{"formula": "monoclinic lutetium sesquioxide", "xc": "DFT (r2SCAN)", "ρ [g/cm³]": 10.28, "ΔE vs. competing phases [meV atom⁻¹]": 43, "cohesive energy [eV/atom]": 7.25, "experiment": "Lu2O3 (Mn2O3 type, Ia-3): density 9.423 g/cm³ (293 K, X-ray)"}
{"formula": "KSc2OTe2", "sg": "P4/mmm", "xc": "DFT (r2SCAN)", "ρ [g/cm³]": 4.31, "ΔE vs. competing phases [meV atom⁻¹]": 42, "cohesive energy [eV/atom]": 4.74, "DOS at the Fermi level [per eV per atom]": 0.41}